Q: What does PBEsol give for AgAlSiO₄ in #82?
A: The stiffness matrix element C33 is 102.7 GPa, the stiffness matrix element C44 is 38.59 GPa, the Voigt-Reuss-Hill Poisson ratio ν_VRH is 0.321, the polycrystalline P-wave velocity is 5.489 km s⁻¹, the speed of sound (shear waves, polycrystal) is 2.817 km s⁻¹ and the θD from elastic constants is 396.8 K.